[PBEsol ΔSCF on HSE06+D3(BJ) geometries] non-crystalline HfO₂ on top of a single WS₂ monolayer, O atom (bonded to 3 Hf at 2.02 to 2.07 Å; 5.0 Å from the defect's centre; 4.8 Å into the amorphous HfO2 from the other interface) at an O vacancy (charge 0; 4.2 Å into the amorphous HfO2 from the interface) in a stack (remark: atoms' shifts narrowly missed their lab check; one small model of the interface): O 1s core-level shift with respect to the mean binding energy in the interior of a-HfO₂ without the defect = 0.26 eV, initial-state O 1s CLS vs. the mean line of the defect-free a-HfO₂ interior = 0.20 eV, final-state shift ΔEFS(O 1s) vs. the mean line inside a-HfO₂ without the defect = 0.06 eV
[HSE06 hybrid DFT] a Si vacancy with added 3 H near the interface of nitrided SiO2 on 4H-SiC(11-20), 2.2 Å into the 4H-SiC from interface 1 (remark: one site in one model; this method missed its lab check): isotropic C1̄3 HFC of the atom with the most spin, q = 0 = 91.4 MHz
[r2SCAN meta-GGA] amorphous InGaO_x (In/Ga = 2/1), O atom (bonded to 2 In and 1 Ga; 3.02 Å from the defect) at an O vacancy with one H 4.1 Å away (charge -1; as H on metal; the missing O was bonded to 1 In and 2 Ga; the metals nearest to the vacant site are In at 1.6 Å, In at 1.6 Å, In at 2.9 Å, In at 3.2 Å and Ga at 3.5 Å) (remark: such values missed their lab check; a learned potential made the glass; metals trap two of the electrons, and in HSE06 such forms are almost never as stable as charge +1): electric quadrupole coupling constant C_Q of the O-17 nucleus = 4.47 MHz, quadrupolar asymmetry parameter ηQ = 0.50
[HSE06 hybrid DFT] monoclinic hafnium(IV) oxide (space group P2₁/c), Sc(Hf)-Hᵢ complex, charge +1, spin 1/2, about C1 symmetry, nucleus: Hf with 7 O at 2.05 to 2.21 Å, 2.19 Å from the atom with the most spin (remark: the isotropic part lacks core polarization): ¹⁷⁷Hf isotropic hyperfine parameter a_iso = -16.1 MHz, ¹⁷⁷Hf dipolar HFC A_dip (A∥ = A_iso + 2A_dip) = -0.78 MHz